DFT results

## reaction IrCp(CO)* → Ir(CO)* + (Cp)* on Ir(211)
rev-vdW-DF2 results
remark: this method missed its lab check; no saddle, as the path falls straight to the products
energy of the highest point on the proposed path relative to the adsorbed reactant: 0.37 eV